First-principles data

LAK on r²SCAN geometries predicts that an In atom (bonded to 5 O; to 4 O without the defect; 2.87 Å from the defect) at interstitial H (charge +1; as a hydroxyl; nearest metals In at 2.6 Å, In at 2.7 Å, In at 2.8 Å, In at 2.9 Å and In at 3.0 Å) in amorphous In-Zn-O with In:Zn = 2:1 (remark: such values missed their lab check, which had only other elements; a learned potential made the glass) has a nuclear quadrupole interaction constant C_Q(¹¹⁵In) of 197 MHz.
HSE06 on r²SCAN geometries gives an In atom (bonded to 6 O; 3.64 Å from the defect) at interstitial H (charge +1; as a hydroxyl; nearest metals Zn at 2.4 Å, Zn at 2.5 Å, Zn at 2.6 Å, Zn at 2.7 Å and In at 2.7 Å) in amorphous In-Zn-O with In:Zn = 1:2 (remark: such values missed their lab check, which had only other elements; a learned potential made the glass) a nuclear quadrupole interaction constant C_Q(¹¹⁵In) of 99 MHz.
DFT-r2SCAN predicts that an In atom (bonded to 6 O; 3.47 Å from the defect) at an O vacancy holding two H (charge 0; as two H on metals; the missing O was bonded to 1 In, 2 Ga and 1 Zn; nearest metals Ga at 1.7 Å, Zn at 1.8 Å, In at 2.2 Å, Ga at 3.1 Å and In at 3.7 Å) in amorphous In-Ga-Zn oxide (In:Ga:Zn = 2:1:1) (remark: such values missed their lab check, which had only other elements; a learned potential made the glass) has a nuclear quadrupole interaction constant C_Q(¹¹⁵In) of 197 MHz and an asymmetry η_Q of the quadrupole coupling tensor of 0.82.
DFT-r2SCAN predicts that an In atom (bonded to 6 O; 2.40 Å from the defect) at interstitial H (charge -1; as a hydroxyl; nearest metals In at 2.4 Å, In at 2.7 Å, In at 2.8 Å, Ga at 2.9 Å and In at 3.4 Å) in amorphous InGaZnO_x (In/Ga/Zn molar ratio 10/1/1) (remark: such values missed their lab check, which had only other elements; a learned potential made the glass; the structure isn't a minimum in HSE06; it may ionize in a larger cell; metals trap two of the electrons, and in HSE06 such forms are almost never as stable as charge +1; includes a lasting rearrangement of the glass) has a nuclear quadrupole interaction constant C_Q(¹¹⁵In) of 168 MHz and an asymmetry η_Q of the quadrupole coupling tensor of 0.53.
DFT-r2SCAN gives an In atom (bonded to 6 O; 3.72 Å from the defect) at interstitial H (charge -1; as H on metal; nearest metals Ga at 1.6 Å, In at 2.8 Å, In at 3.1 Å, In at 3.3 Å and Ga at 3.3 Å) in amorphous InGaZnO_x (In/Ga/Zn molar ratio 4/1/1) (remark: such values missed their lab check, which had only other elements; a learned potential made the glass; usually not the lowest form at this charge) a nuclear quadrupole interaction constant C_Q(¹¹⁵In) of -216 MHz and an asymmetry η_Q of the quadrupole coupling tensor of 0.67.
HSE06 on r²SCAN geometries predicts that an In atom (bonded to 5 O; 2.62 Å from the defect) at interstitial H (charge +1; as a hydroxyl; nearest metals In at 2.5 Å, In at 2.5 Å, In at 2.6 Å, In at 3.1 Å and Ga at 3.3 Å) in amorphous InGaZnO_x (In/Ga/Zn molar ratio 3/2/1) (remark: such values missed their lab check, which had only other elements; a learned potential made the glass) has a nuclear quadrupole interaction constant C_Q(¹¹⁵In) of 260 MHz.
DFT-r2SCAN predicts that an In atom (bonded to 6 O; 3.95 Å from the defect) at an O vacancy (charge +2; the missing O was bonded to 2 In and 2 Ga; nearest metals Ga at 2.0 Å, Ga at 2.1 Å, In at 2.6 Å, In at 2.7 Å and In at 3.6 Å) in amorphous In-Ga-O with In:Ga = 3:1 (remark: such values missed their lab check, which had only other elements; a learned potential made the glass) has a nuclear quadrupole interaction constant C_Q(¹¹⁵In) of 213 MHz and an asymmetry η_Q of the quadrupole coupling tensor of 0.79.
HSE06 on r²SCAN geometries predicts that an In atom (with a share of the trapped electrons; neighbours O at 2.23, 2.25, 2.25, 2.27 and 2.35 Å; nearest metal Zn at 2.96 Å; 1.68 Å from the defect) at an O vacancy (charge 0; the missing O was bonded to 2 In and 1 Zn; nearest metals In at 1.7 Å, In at 1.9 Å, Zn at 2.0 Å, Zn at 2.9 Å and Ga at 3.6 Å) in amorphous InGaZnO_x (In/Ga/Zn molar ratio 2/1/2) (remark: such values missed their lab check, which had only other elements; a learned potential made the glass) has a nuclear quadrupole interaction constant C_Q(¹¹⁵In) of -124 MHz and an asymmetry η_Q of the quadrupole coupling tensor of 0.59.